Computed values

Compound & Symmetry & System & Functional & Remark & Result \\
\hline
Y/P co-substituted Pca2₁ Hf0.5Zr0.5O2 (Y on 3.12% of cation sites, P on 3.12% of cation sites) & - & 0 GPa, one Hf15Zr15YPO64 quasirandom supercell, lowest of the unconstrained ferroelectric switching paths found, 32 formula units & r²SCAN+rVV10 & not checked against measurements; its saddle is one of uniform reversal & switching barrier 25.4 meV per formula unit \\
rutile TiO2 & P42/mnm & Mo on Ti's site, charge +2 & DFT (r2SCAN) & such values missed their lab check & initial-state O 1s binding-energy shift from the perfect crystal (mean over 2 atoms 1.8 Å from the defect's centre) 0.74 eV; initial-state O 1s binding-energy shift from the perfect crystal (one atom 1.9 Å from the defect's centre) 0.61 eV; initial-state O 1s binding-energy shift from the perfect crystal (one atom 2.0 Å from the defect's centre, the lower in value of 2 sorts there) 0.14 eV; initial-state O 1s binding-energy shift from the perfect crystal (mean over 2 atoms 2.0 Å from the defect's centre, the higher in value of 2 sorts there) 0.31 eV; initial-state O 1s binding-energy shift from the perfect crystal (mean over 2 atoms 3.4 Å from the defect's centre) -0.08 eV; initial-state O 1s binding-energy shift from the perfect crystal (mean over 2 atoms 3.5 Å from the defect's centre) 0.00 eV \\
low-cristobalite SiO2(101) (single-silanol coverage: 4.9 nm⁻²) & - & band of the bend of OH bonded to Si (mixed with the Si-O stretch of OH bonded to Si; the higher in wavenumber of 2 such; 2 modes per cell) at the reacting site after the step Hf-O-H* + HfCl4 → Hf-O-HfCl3* + HCl (earlier: HfCl4 binds at O-H and loses Cl as HCl, then H2O replaces the grafted group's Cl with OH, releasing HCl (three times)), 1.6 nm² per periodic cell & r²SCAN+rVV10 & such values missed their lab check in r2SCAN+rVV10; the product may have lower forms & harmonic wavenumber of the band's lowest mode 918 cm-1; harmonic wavenumber of the band's highest mode 931 cm-1 \\
gas-phase reaction Ru(CH2CHCH2)2(cod) + Si2H6 → Ru(CH2CHCH2)(SiH3)(cod) + SiH3CH2CHCH2 & - & cod: 1,5-cyclooctadiene & transition-state theory with Eckart tunneling on ωB97M-V//ωB97X-D3(BJ) & not checked against measurements; part of the path wasn't followed, so the barrier may be higher; a far lower saddle may exist; another path may be far faster & log10 of the rate constant in cm³ molecule⁻¹ s⁻¹ (100 °C, high-pressure limit) -29.8; log10 of the rate constant in cm³ molecule⁻¹ s⁻¹ (200 °C, high-pressure limit) -26.4; log10 of the rate constant in cm³ molecule⁻¹ s⁻¹ (300 °C, high-pressure limit) -24.3; log10 of the rate constant in cm³ molecule⁻¹ s⁻¹ (400 °C, high-pressure limit) -22.7 \\
a Si dangling bond (backed by three Si) near the interface of SiO2 on Si(001) (model 3) & - & 0.8 Å into the Si from interface 2, total charge 0, reaction: Si• + H2O → Si-OH + H & r²SCAN + harmonic transition-state theory & one path at one site in one model; the bonds that change differ from those named; the released atom ends up bonded, not free; an end point may not be fully relaxed; the reactants have a lower arrangement; only H's modes are counted; no tunnelling; not checked against measurements & kinetic isotope effect on the forward rate, hydrogen over deuterium (at 125 °C) 6.1; kinetic isotope effect on the forward rate, hydrogen over deuterium (at 400 °C) 3.0 \\
rhodium silicide & Pnma & vacancy-assisted Pt migration, Si-site species + V_Si pair, cell setting with b < a < c & DFT (r2SCAN) & - & Bader charge of Pt (at the transition state) -0.84 e; magnetic moment of Pt (at the transition state) 0 μB; relaxation volume (at the transition state) 4.3 Å³; shortest Pt-Si distance (at the transition state) 2.25 Å; shortest Pt-Rh distance (at the transition state) 2.57 Å \\
bare Mo(110) & - & band of the symmetric C-H stretch of CH3 bonded to three Mo (one mode per cell) at the reacting site after the step GaMe3 → GaMe2* + Me*, 1.1 nm² cell & r²SCAN+rVV10 & not checked against measurements; the product may have lower forms & infrared intensity (per cell, field normal to the surface) 0.4 km/mol \\
reaction MoF* → Mo* + F* on Si-terminated Mo3Si(110) precovered with 5.9 F per nm² & - & slab cell with a surface area of 1.35 nm² & rev-vdW-DF2 & this method missed its lab check on clean surfaces' barriers; the barrier may be too high, as the path starts above the reactants' lowest state; the layer rearranges into a higher form than its reference, and a lower one may exist & energy of the transition state less that on the clean surface, both relative to the gas 0.78 eV \\